Simulation summary

FePd4P (Cmcm) | r2SCAN (remark: the magnetic order is undecided) | total magnetic moment per atom: 0.6 μB per atom
Ba5CaSi2O10 (C2) | r2SCAN | total magnetic moment per atom: 0.0 μB per atom
Li5Ru6Rh4Si5 (I4/mmm) | r2SCAN | total magnetic moment per atom: 0.0 μB per atom
Y2PdPt5 (P4/mmm) | PBE | total magnetic moment per atom: 0.0 μB per atom
Rb7LiC48Cl8 (Pm) | r²SCAN+rVV10 | total magnetic moment per atom: 0.0 μB per atom
CaCuF4 (I4/mcm) | PBE | total magnetic moment per atom: 0.0 μB per atom
Na4Ni3ScO8 (C2/m) | r2SCAN (remark: the magnetic order is undecided) | total magnetic moment per atom: 0.2 μB per atom
V5O12 (P-1) | r2SCAN | total magnetic moment per atom: 0.1 μB per atom